Computed values

Crystal & Space group & Case & Theory & Remark & Result \\
\hline
Pd8AgTe2 & C2/m & (100) surface, 13.8 Å film & r2SCAN-L & - & N(E) within ~0.2 eV of E$_{F}$ 0.542 states/eV per atom \\
LaPdAuAg & R3m & (11$\bar{2}$0) slab, thickness t = 6.9 Å & r2SCAN+SOC & - & N(E) within ~0.2 eV of E$_{F}$ 0.464 states/eV per atom \\
HfNbWC$_{3}$ & P3m1 & - & GGA-PBEsol & - & N(E) within ~0.2 eV of E$_{F}$ 0.335 states/eV per atom; G$_{Hill}$ 207.1 GPa; Young's modulus (Voigt–Reuss–Hill average) 510.3 GPa; single-crystal elastic constant C11 573.6 GPa; single-crystal elastic constant C12 157.3 GPa; single-crystal elastic constant C13 214.4 GPa \\
Zr$_{4}$N$_{5}$ & I4/m & (100) slab, thickness t = 10.8 Å & GGA-PBEsol & - & N(E) within ~0.2 eV of E$_{F}$ 0.156 states/eV per atom \\
Zr$_{2}$ZnC & Cmcm & - & r²SCAN & - & N(E) within ~0.2 eV of E$_{F}$ 0.415 states/eV per atom \\
YAuSi & P6$_{3}$mc & - & r2SCAN+D3(BJ)-ATM+SOC & doubtful & N(E) within ~0.2 eV of E$_{F}$ 0.402 states/eV per atom \\
MgHf$_{2}$Ni$_{4}$Al & P$\bar{3}$m1 & (10$\bar{1}$0) slab, thickness t = 10.7 Å & N12 & - & N(E) within ~0.2 eV of E$_{F}$ 0.627 states/eV per atom \\
HfMn$_{2}$P$_{2}$ & I4/mmm & (100) slab, thickness t = 5.7 Å & r²SCAN & - & N(E) within ~0.2 eV of E$_{F}$ 0.495 states/eV per atom; spin polarization near the Fermi level -31.02 %; maximum atom-resolved spin moment 3.441 Bohr magnetons \\
SrCuAs & P$\bar{6}$m2 & (11$\bar{2}$0) slab, thickness t = 10.4 Å & vdW-DF2 & - & N(E) within ~0.2 eV of E$_{F}$ 0.091 states/eV per atom \\
MgZr$_{3}$Rh$_{4}$ & R$\bar{3}$m & (11$\bar{2}$0) slab, thickness t = 6.8 Å & GGA-PBEsol & - & N(E) within ~0.2 eV of E$_{F}$ 0.691 states/eV per atom \\
SrGa$_{5}$ & P6/mmm & (11$\bar{2}$0) slab, thickness t = 9.1 Å & GGA-PBEsol & doubtful & N(E) within ~0.2 eV of E$_{F}$ 0.534 states/eV per atom \\
Rh$_{2}$B & Pnnm & (001) slab, thickness t = 9.4 Å & GGA-PBEsol & - & N(E) within ~0.2 eV of E$_{F}$ 1.095 states/eV per atom \\
TaGe$_{2}$ & P6$_{2}$22 & (11$\bar{2}$0) slab, thickness t = 9.1 Å & GGA-PBEsol & doubtful & N(E) within ~0.2 eV of E$_{F}$ 0.342 states/eV per atom \\
MgSc$_{2}$Se & R$\bar{3}$m & (11$\bar{2}$0) slab, thickness t = 5.4 Å & r2SCAN+D3(BJ)-ATM & - & N(E) within ~0.2 eV of E$_{F}$ 1.033 states/eV per atom \\
MoP & - & film with its surfaces parallel to the (110) planes, thickness t ≈ 8 Å & GGA-PBEsol & - & N(E) within ~0.2 eV of E$_{F}$ 0.813 states/eV per atom \\
Pt$_{2}$Sn & I4/mmm & - & GGA-PBEsol & - & N(E) within ~0.2 eV of E$_{F}$ 0.352 states/eV per atom; ⟨v$_{F}$⟩ 10.46 10⁵ m/s \\
YWO$_{4}$ & C2/c & (010) slab, thickness t = 16.4 Å & r²SCAN & - & N(E) within ~0.2 eV of E$_{F}$ 0.442 states/eV per atom \\
Y$_{2}$ZnIn & Fm$\bar{3}$m & - & GGA-PBEsol & - & N(E) within ~0.2 eV of E$_{F}$ 0.735 states/eV per atom; ⟨v$_{F}$⟩ 3.113 10⁵ m/s \\
CaScTaIr$_{2}$ & I$\bar{4}$m2 & (100) slab, thickness t = 8.7 Å & MS-B86bl & - & N(E) within ~0.2 eV of E$_{F}$ 0.842 states/eV per atom \\
YZrBi & I4/mmm & (100) slab, thickness t = 4.3 Å & HSE03+SOC & - & N(E) within ~0.2 eV of E$_{F}$ 1.264 states/eV per atom \\
Nb$_{2}$Si & I4/mcm & (101) slab, thickness t = 9.8 Å & r2SCAN+SOC & - & N(E) within ~0.2 eV of E$_{F}$ 0.782 states/eV per atom \\
rutile MoO$_{2}$ & P4$_{2}$/mnm & (110) slab, thickness t = 10.4 Å & HISS & - & N(E) within ~0.2 eV of E$_{F}$ 0.309 states/eV per atom \\
RuB & P$\bar{6}$m2 & (11$\bar{2}$0) slab, thickness t = 5.7 Å & WC & - & N(E) within ~0.2 eV of E$_{F}$ 0.632 states/eV per atom \\
Bi2CuO4 & I4/mmm & - & GGA-PBEsol & - & N(E) within ~0.2 eV of E$_{F}$ 0.317 states/eV per atom \\
Ca$_{2}$Rh & Fm$\bar{3}$m & (111) slab, thickness t = 3.9 Å & optB86b-vdW & - & N(E) within ~0.2 eV of E$_{F}$ 0.808 states/eV per atom \\
Sc$_{2}$In$_{3}$ & P4/m & (100) slab, thickness t = 17.7 Å & r2SCAN+D3(BJ) & - & N(E) within ~0.2 eV of E$_{F}$ 0.671 states/eV per atom \\
Rh$_{5}$NiAl$_{4}$ & P4/mmm & - & r²SCAN & - & N(E) within ~0.2 eV of E$_{F}$ 0.338 states/eV per atom; spin polarization near the Fermi level -46.64 %; maximum atom-resolved spin moment 1.091 Bohr magnetons \\
RuCo$_{2}$Ni & R3m & (11$\bar{2}$0) slab, thickness t = 7.6 Å & r²SCAN & - & N(E) within ~0.2 eV of E$_{F}$ 0.967 states/eV per atom; spin polarization near the Fermi level -34.98 %; maximum atom-resolved spin moment 2.122 Bohr magnetons \\
LaCo$_{2}$Ga$_{5}$ & Immm & - & GGA-PBEsol & - & N(E) within ~0.2 eV of E$_{F}$ 0.525 states/eV per atom \\
TaPdTe$_{2}$ & P2$_{1}$/c & ultrathin sheet, 2 layers thick & HSE06+D3(BJ) & doubtful & N(E) within ~0.2 eV of E$_{F}$ 0.274 states/eV per atom \\
Co4Ni5 & I4/mmm & (100) surface, 7.4 Å film & r²SCAN & - & N(E) within ~0.2 eV of E$_{F}$ 0.969 states/eV per atom; spin polarization near the Fermi level -72.65 %; maximum atom-resolved spin moment 2.115 Bohr magnetons \\
NbZnGa & P4/nmm & - & optB88-vdW & - & N(E) within ~0.2 eV of E$_{F}$ 0.233 states/eV per atom \\